First-principles data

Calculations on the reaction O-H* + O-Nb(OEt)4* → (O)2Nb(OEt)3* + EtOH (later ligand exchange; following O-H* + Nb(OEt)5 → O-Nb(OEt)4* + EtOH; the grafted Nb is bonded to one O and one OH of the surface) on amorphous SiO2 with a surface OH density of 4.1 nm⁻² (A_cell = 1.45 nm²) with HSE06-D3(BJ)//r2SCAN+rVV10 (remark: one patch of a glass that a learned potential made) yield an E_LUMO of the reacted slab vs. vacuum (any gas-phase product removed) of -2.01 eV.
With HSE06-D3(BJ)//r2SCAN+rVV10, we obtain for the reaction Si-H* + MgCp2 → Si-C5H5* + MgH(C5H5) (ligand's swap with surface hydrogen) on Si(100)-2×1 fully terminated by H–Si–Si–H dimers (A_cell = 1.18 nm²) (remark: its k-points omit Γ, so the gap may be too wide) an E_LUMO of the reacted slab vs. vacuum (any gas-phase product removed) of -3.30 eV.